First-principles data

Crystal, Symmetry, System, Method, Remark, Result, experiment
NiAgAl3, Cm, -, OFR2, doubtful: it includes the strain energy of another functional's geometry, formation energy -0.20 eV/atom, -
ZrSnS4, P-4m2, -, DFT (r2SCAN), -, formation energy -1.12 eV/atom, -
In2 O3, No. 12, -, MS2, -, hole mass (harmonic mean over directions) 1.202 m_e, -
Bi1 I1 Sr2, No. 166, -, DFT-PBEsol, -, elastic constant C13 15.21 GPa; elastic constant C33 29.27 GPa; elastic constant C44 14.84 GPa; Poisson's ratio (Hill average) 0.255; longitudinal speed of sound in a polycrystal 2.751 km/s; transverse speed of sound in a polycrystal 1.577 km/s, -
ordered PbSe0.5Te0.5, No. 8, -, LAK, doubtful: it includes the strain energy of another functional's geometry, formation energy -0.52 eV/atom, -
Co5 Zr1, No. 191, -, HSEsol, -, theoretical band gap 0.00 eV, -
Mn1 Ni6 Zn1, No. 187, -3.6% [1-100] uniaxial strain, PBEsol+DMFT, -, largest lasting moment of a d shell in the paramagnet 3.420 μB; largest instantaneous moment of a d shell 3.604 μB, -
Fe1 O6 Pb2 Zr1, No. 225, -, TM, doubtful: it includes the strain energy of another functional's geometry, formation energy -1.92 eV/atom, -
Ba4 Ni1 P1, No. 10, fixed Ba4PtP cell, DFT (r2SCAN), -, mean distance to the nearest neighbour 3.106 Å; mean distance from the Ni site to its 6 nearest neighbours 3.144 Å, -
Mo5 Ti1, No. 65, -, hybrid DFT (HSE06), -, theoretical band gap 0.00 eV, -
LuSe5, Cmcm, -1.5% biaxial strain in the (010) plane, r2SCAN+D3(BJ), -, longest distance from Se to its first shell of neighbours 2.992 Å; strain normal to the (010) plane 0.482 %, -
Br1 Cl5 Cs2 V1, No. 107, -, DFT-PBEsol, -, volume 29.4 Å³/atom, -
Ag2 Cu2 Ni3, No. 12, -, DFT (LDA), doubtful: it includes the strain energy of another functional's geometry, formation energy 0.17 eV/atom, -
rock-salt GaTe, Fm-3m, at 2 GPa, DFT (LDA), -, density of states within about 0.2 eV of the Fermi level 0.359 states/eV per atom; mean Fermi velocity 12.56 10⁵ m/s, -
S6 Se2 V1 W3, No. 156, -, rVV10, -, net magnetic moment 0.07 μB/atom, -
Ni2NbGe2, I4/mmm, -, DFT (r2SCAN), -, density of states within about 0.2 eV of the Fermi level 0.564 states/eV per atom, -
F6 Li1 Sb1, No. 225, -, DFT-PBEsol, -, static dielectric constant 5.0, -
Ag1 Pd3 Sb6 Sn2, No. 148, -, DFT (r2SCAN), -, volume 23.9 Å³/atom, -
As2 Ga5 N3, No. 5, -, DFT (r2SCAN), -, median energy of the optical transitions 5.230 eV, -
Mo1 Nb1 W1, No. 12, external pressure of 16 GPa, DFT-PBEsol, -, volume 15.2 Å³/atom, -
Nb3Mn5Co3Zn, P3m1, -, OFR2, -, density of states within about 0.4 eV of the Fermi level 1.072 states/eV per atom; spin polarisation near the Fermi level -5.81 %; largest spin moment on one atom 1.373 μB, -
Ni3 Sb1, No. 139, -, PET-OMat-S (machine-learned potential), -, formation energy -0.12 eV/atom, "Ni3 Sb1 (δ, Pmmn): formation enthalpy = -75.3 kJ/mol, or -0.195 eV/atom"
C1 S2, No. 64, external pressure of 3 GPa, HSE06+D3(BJ), -, mean electron effective mass 0.92 m_e, -
Ba1 Ca1 Co4 Mg4 Sn8 Sr2, No. 139, -, hybrid DFT (HSE06), -, formation energy -0.12 eV/atom, -
Nb1 Ni1 V4, No. 216, -, hybrid DFT (HSE06), -, density of states within about 0.2 eV of the Fermi level 1.025 states/eV per atom, -
Ag1 As2 Ba2 Li1, No. 187, -, hybrid DFT (HSE06), -, theoretical band gap 1.08 eV, -
HoSCl, Pmmn, -, DFT-PBEsol, -, net magnetic moment 1.33 μB/atom, -
Cr2GaC MAX phase, No. 194, -, DFT-PBEsol, -, density of states within about 0.2 eV of the Fermi level 0.821 states/eV per atom, -
Mg2Ga, Pnma, -, DFT (r2SCAN), -, density 3.326 g/cm³; mean distance to the nearest neighbour 2.766 Å; lattice constant a 7.728 Å; lattice constant b 3.414 Å; lattice constant c 8.955 Å; shortest distance from Ga to another atom 2.698 Å, "Mg2Ga (P-62c): density = 3.25 g/cm³ (single crystal, X-ray density)"
Hf2 Mg1 Ni9, No. 123, (001)-plane biaxial strain: +1.6%, DFT (r2SCAN), -, net magnetic moment 0.09 μB/atom, -
Ag1 In1 S2, No. 156, fixed AgInSe2 cell, DFT (r2SCAN), -, lowest optical phonon at the zone centre (negative if imaginary) 41.10 cm⁻¹, -
LiGaSTe, Cc, -, PET-MAD-S 1.6 (machine-learned potential), -, shear modulus (Hill average) 18.87 GPa; Young's modulus (Hill average) 48.28 GPa; Poisson's ratio (Hill average) 0.280; longitudinal speed of sound in a polycrystal 3.933 km/s; transverse speed of sound in a polycrystal 2.175 km/s; elastic Debye temperature 248.1 K, -